Compound, Symmetry, System, Functional, Remark, Result
cleavage of the Ge–H bond in the SiGe cluster model Ge(SiH3)2F-H by aqueous F⁻, -, "3 further explicit waters, etchant at 1 mol/L, associative path", ωB97M-V/C-PCM//B3LYP-D4, this method missed its lab check, "Gibbs energy of the reactant complex relative to the separated reactants (25 °C) 26.3 kJ/mol; Gibbs energy of the first transition state relative to the separated reactants (Ge-O forms and 2 H transfers, 25 °C) 57.1 kJ/mol; Gibbs energy of the intermediate relative to the separated reactants (adduct, 25 °C) 34.3 kJ/mol; Gibbs energy of the second transition state relative to the separated reactants (Ge-F forms, Ge-H breaks and 2 H transfers, 25 °C) 147.2 kJ/mol; Gibbs energy of the product complex relative to the separated reactants (25 °C) -6.9 kJ/mol"
amorphous In-Ga-O with In:Ga = 1:1, -, "Ga atom (bonded to 5 O at 1.86 to 2.05 Å), defect-free, quenched sample 3", r2SCAN with semicore states, such values missed their lab check; a learned potential made the glass, quadrupole coupling C_Q of ⁷¹Ga -20.4 MHz
DB_N (back bonds to two Si) near the Si(110)/SiO2 interface (nitrided SiO2), -, 0.2 Å into the Si from interface 2, TASK, one site in one model; one charge is only metastable; the defect moves or rebonds away from this site; the same calculation in HSE06 failed its lab check, transition level above valence band of Si (0/-1) 1.13 eV
SiGe (space group F-43m) doped with N to 1.5×10²¹ cm⁻³ (6.25% substitution of Si), -, "ordered alloy, periodic array of neutral dopants, at the undoped r2SCAN lattice, no spin-orbit coupling", LAK on r2SCAN geometries, not checked against measurements, "band velocity relative to the undoped band's (corrected for the array's band folding, conduction band, at the level that one electron per dopant would reach) 0.86; spectral weight kept by the unfolded band (conduction band, at the level that one electron per dopant would reach) 66 %; share of the band on N (conduction band, at the level that one electron per dopant would reach) 9.0 %; share of the band on the replaced atom before doping (conduction band, at the level that one electron per dopant would reach) 3.0 %"
the reaction RuHCl(CO)3* → RuCl(CO)3* + H* on Ru(0001), -, -, rev-vdW-DF2, this method missed its lab check; a ligand is bound by another atom than usual, activation barrier from the adsorbed reactant 0.30 eV
clean W(110), -, "reaction Hf(OtBu)4 → C16H35HfO4* + H* (by C-H scission; Hf(OtBu)4 = tetrakis(tert-butoxo)hafnium) at a full inhibitor layer of ethanol (bound by EtOH → C2H5O* + ½ H2; 6.7 per nm²), 1.48 nm² cell, gas at 10 Pa", transition-state theory on optB88-vdW//r2SCAN+rVV10, "not checked against measurements; a product has no bond to the surface, and might desorb; an unconfirmed saddle; with estimated vibrations", log10 of the reverse rate constant in s⁻¹ (250 °C) 6.2
surface reaction between Zn(C2H5)2* and MoF5* giving Zn(C2H5)2F* and MoF4* on molybdenum (110), -, -, optB88-vdW//rev-vdW-DF2, "the same calculation in rev-vdW-DF2 missed its lab check; no saddle, as the path falls straight to the products; the top lies below the separated reactants or products", energy of the proposed path's top above the separately adsorbed reactants -0.09 eV
"hydroxyl-terminated β-Ga2O3(010), 5.8 terminal OH and 5.8 bridging OH per nm²", -, "reaction O-H* + (O)2GaMe* → (O)3Ga* + CH4 (later ligand exchange; following O-H* + GaMe3 → O-GaMe2* + CH4 and then O-H* + O-GaMe2* → (O)2GaMe* + CH4; the grafted Ga is bonded to two O and two OH of the surface), 1.37 nm² cell", ωB97M-V//r2SCAN+rVV10, r2SCAN+rVV10 missed its lab check on barriers, activation barrier 1.75 eV; reverse barrier (from the adsorbed products) 1.34 eV
an O vacancy holding one H in amorphous In-Ga-Zn oxide (In:Ga:Zn = 5:1:6), -, "charge +1, with H bonded to In at 1.71 Å, In at 2.25 Å, In at 2.45 Å, and 2.37 Å from the nearest O", r2SCAN, a learned potential made the glass; this method's wavenumbers just missed their lab check, highest harmonic wavenumber of H 1825 cm-1; Bader charge of H -0.42 e
an O vacancy near the interface of monoclinic HfO2(001) on amorphous SiO2, -, "3.5 Å into the monoclinic HfO2 from interface 2, at a site bonded to 3 Hf", HSE06, one site in one model, "net spin moment (charge state -2) 0.00 μB; shortest distance across the vacancy, Hf-Hf (charge state -2) 3.06 Å"
a free-standing (110) film of 3 cation layers cut from rock salt (Fm-3m) MgO, -, bare, HSE06 on r2SCAN+rVV10 geometries, not checked against measurements, surface energy (mean of both faces) 2.54 J/m²; energy relative to the bulk rock salt (Fm-3m) phase 1308.5 meV per cation; magnitude of the difference between its faces' vacuum levels 0.00 eV
gaseous Ir(CO)(NO), -, name: carbonyl(nitrosyl)iridium, binary-encounter-Bethe (BEB) theory on Hartree-Fock orbitals with an ωB97M-V threshold, not checked against measurements; its ionization threshold is unsure; Hartree-Fock's electronic state may differ from DFT's, total electron-impact ionization cross section at 10 eV 0.197 Å²; total electron-impact ionization cross section at 12 eV 0.918 Å²; total electron-impact ionization cross section at 15 eV 2.25 Å²; total electron-impact ionization cross section at 20 eV 4.17 Å²; total electron-impact ionization cross section at 30 eV 7.46 Å²; total electron-impact ionization cross section at 50 eV 10.4 Å²
gas-phase dissociative ionization e⁻ + Nb(O)Me3 → NbMe3⁺ + O + 2 e⁻, -, -, r2SCAN-D4//ωB97X-D3(BJ), not checked against measurements, thermochemical threshold energy at 0 K 14.44 eV
Pt in place of one Ti atom in the top plane of the Ti(0001) surface, -, -, r2SCAN+rVV10 on rescaled rev-vdW-DF2 geometries, "the same calculation in rev-vdW-DF2 missed its lab check on pure metals; magnetic, but relaxed without spin", "substitution energy (Pt taken from solid Pt, Ti returned to solid Ti) -2.32 eV; segregation energy (from the like site 4.5 Å deep, negative if this site is favored) -0.41 eV"
melt-quenched amorphous InGaZnO4 (quench rate 270 K/ps), -, "O atom (bonded to 1 In, 1 Ga and 1 Zn at 1.82 to 2.04 Å), defect-free, quenched sample 3", LAK on r2SCAN geometries, such values missed their lab check; a learned potential made the glass, quadrupole coupling C_Q of ¹⁷O 5.36 MHz
isolated neutral Na–Sr atom pair, -, "lowest electronic state found, relative to the separate atoms", scalar-relativistic LDA, not checked against measurements, interaction energy (0.5 Å apart) 874.8 eV; interaction energy (0.6 Å apart) 506.2 eV; interaction energy (0.7 Å apart) 296.6 eV; interaction energy (0.8 Å apart) 183.0 eV; interaction energy (0.9 Å apart) 119.3 eV; interaction energy (1 Å apart) 81.56 eV
ordered Sc0.125Al0.875N, "Cm, no. 8", "substitutional Mo on the Sc site (Mo_Sc), an ordered alloy", HSE06, -, "distance from the Mo atom to its nearest neighbour, N (charge 0) 1.99 Å; displacement of the Mo atom from the lattice site (charge 0) 0.16 Å; distance from the Mo atom to its nearest neighbour, N (charge -1) 2.05 Å; displacement of the Mo atom from the lattice site (charge -1) 0.15 Å; distance from the Mo atom to its nearest neighbour, N (charge -2) 2.14 Å; displacement of the Mo atom from the lattice site (charge -2) 0.29 Å"
amorphous Ga-Zn oxide (Ga:Zn = 1:1), -, "O atom (bonded to 2 Ga and 1 Zn; to 2 Ga and 2 Zn without the defect; 2.59 Å from the defect) at an O vacancy holding two H (charge 0; as two H on metals; the missing O was bonded to 2 Ga and 1 Zn; nearest metals Ga at 1.8 Å, Zn at 1.9 Å, Ga at 2.2 Å, Zn at 3.2 Å and Ga at 3.2 Å)", r2SCAN, not checked against measurements; a learned potential made the glass; with the core hole its sign may differ, initial-state O 1s binding-energy shift (relative to its element's mean in the defect-free film) 0.04 eV; initial-state O 1s binding-energy shift (relative to the same atom without the defect) -0.77 eV
α-cristobalite SiO2(101) surface with a single-silanol density of 4.9 nm⁻², -, "reaction O-Hf(NEtMe)3* + H2Se → O-Hf(NEtMe)2(SeH)* + HNEtMe (co-reactant's ligand exchange; following O-H* + Hf(NEtMe)4 → O-Hf(NEtMe)3* + HNEtMe; the grafted Hf is bonded to one O and one OH of the surface), 1.63 nm² cell", RPBE//r2SCAN+rVV10, r2SCAN+rVV10 missed its lab check on barriers; a lower path may exist; includes a rearrangement after desorption, "overall barrier (largest rise from any state to a later one, desorption included) 0.66 eV"
non-crystalline Al2O3 carrying 7.2 OH per nm² of surface, -, "intact adsorbed SiH3(NEt2), coverage 0.90 per nm²", r2SCAN on r2SCAN+rVV10 geometries, "one small patch, and a learned potential made the glass; the surface is metastable, as it has a lower form", shift of the vacuum level by the adsorbate (relative to the adsorbate-free surface) -0.63 eV
dissociative ionization of gas-phase TaOCl3 by electron impact to give TaOCl2⁺ + Cl + 2e⁻, -, -, B2GP-PLYP-D3(BJ)//ωB97X-D3(BJ), not checked against measurements, thermochemical threshold energy at 0 K 13.51 eV
a free-standing (112) film of 2 cation layers cut from anatase (I41/amd) TiO2, -, bare, one-shot HSE06 on r2SCAN+rVV10 orbitals and geometries, "not checked against measurements; the film left that phase as it relaxed, and what it became depends on the search; the k-mesh can miss a band edge", ionisation energy (mean of both faces) 9.32 eV
phenol adsorbed on bare C54-TiSi2(001), -, "coverage 0.64 per nm², intact", r2SCAN+rVV10, "the thin slab distorts; the surface is metastable, as it has a lower form", shortest bond from adsorbate C to surface Ti 2.45 Å; shortest bond from adsorbate O to surface Ti 2.19 Å; shortest bond from adsorbate C to surface Si 1.98 Å; largest change in C-C bond length on adsorption 0.125 Å; largest change in C-O bond length on adsorption 0.108 Å; largest change in C-H bond length on adsorption 0.017 Å
the reaction CH3C(CH)O* → CH3CCH* + O* on N/Ti-terminated TiN(100), -, -, RPBE//rev-vdW-DF2, -, activation barrier from the adsorbed reactant 1.47 eV